{"compound": "VCo", "space_group": "Pm-3m", "method": "WC+SOC", "net magnetic moment μ [μ_B/atom]": 0.93}